bilayer of BiTeBr (Te-Bi-Br from the bottom) on BiTeBr (Br-Bi-Te from the bottom) midway between AcB CbA and AcB AcB stacking, sites lettered from the bottom, anions in capitals / r2SCAN+rVV10 (remark: not checked against measurements) / energy of this stacking minus that of AcB CbA stacking: 15.03 meV per unit cell / interlayer distance between facing atomic planes: 3.452 Å
bilayer of BiTeI (Te-Bi-I from the bottom) on BiTeI (I-Bi-Te from the bottom) midway between AcB CbA and AcB AcB stacking, sites lettered from the bottom, anions in capitals / HSE06-D3(BJ) on r2SCAN+rVV10 geometries (remark: not checked against measurements; sensitive to the layer spacing, which this method didn't relax) / energy of this stacking minus that of AcB CbA stacking: 19.37 meV per unit cell